Simulation summary

Task: estimate the r2SCAN meta-GGA result for TaZn2Ga4 (I4/mmm).
Answer: mean Bader charge (Ta) 0.77 e, mean Bader charge (Zn) -0.04 e and mean Bader charge (Ga) -0.17 e

Task: estimate the r2SCAN+U result for FeMn3O8 (P63mc).
Answer: mean Bader charge (Mn) 2.00 e, mean Bader charge (Fe) 1.98 e and mean Bader charge (O) -1.00 e

Task: estimate the r2SCAN meta-GGA result for AlCo2Hf2 (Cmmm).
Answer: mean Bader charge (Hf) 1.37 e, mean Bader charge (Co) -1.75 e and mean Bader charge (Al) 0.76 e

Task: estimate the r2SCAN+rVV10 result for Bi2CdK4 (C2221).
Answer: mean Bader charge (K) 0.74 e, mean Bader charge (Cd) -0.24 e and mean Bader charge (Bi) -1.36 e

Q: What does r2SCAN+U give for AgCa2O6Pu (C2/m)?
A: The mean Bader charge (Ag) is 0.77 e, the mean Bader charge (Ca) is 1.62 e, the mean Bader charge (Pu) is 2.69 e and the mean Bader charge (O) is -1.12 e.

Q: What does r2SCAN meta-GGA give for AuCu3Ti4 (P4mm)?
A: The mean Bader charge (Ti) is 0.80 e, the mean Bader charge (Cu) is -0.62 e and the mean Bader charge (Au) is -1.35 e.

Task: estimate the r2SCAN meta-GGA result for CaNi2SiP (I4mm).
Answer: mean Bader charge (Ca) 1.37 e, mean Bader charge (Ni) -0.25 e, mean Bader charge (Si) 0.17 e and mean Bader charge (P) -1.04 e

Q: What does r2SCAN meta-GGA give for AlO24P6Ta3 (R3)?
A: The mean Bader charge (Al) is 2.64 e, the mean Bader charge (Ta) is 3.18 e, the mean Bader charge (P) is 3.93 e and the mean Bader charge (O) is -1.49 e.